{"compound": "reaction Ni(EtCp)2* → Ni(cyclo[C(CHCH3)CHCHCHCH])(EtCp)* + H* on Al/Ni-terminated NiAl(110) precovered with 12.2 Al per nm²", "system": "in-plane cell area 1.64 nm²", "method": "RPBE//rev-vdW-DF2", "E_a from the adsorbed reactant [eV]": 1.25, "transition-state energy relative to the gas-phase reactant [eV]": 1.15}
{"compound": "solid Mg(C8H20N2)(hfac)2 (C8H20N2 has SMILES CCN(CC)CCN(C)C)", "system": "molecular crystal, space group P21/c, 4 formula units per primitive cell, an ordered model of a disordered crystal", "method": "PBE0-D4//rev-vdW-DF2", "remark": "the same calculation in rev-vdW-DF2 missed its lab check on differences between like compounds", "magnitude of the static lattice energy (vibrations neglected) [kJ/mol]": 98.2, "enthalpy of sublimation at 298 K, estimated as the static sublimation energy minus 2RT [kJ/mol]": 93.2, "van der Waals (D4) contribution to the static-lattice sublimation energy [kJ/mol]": 107.9}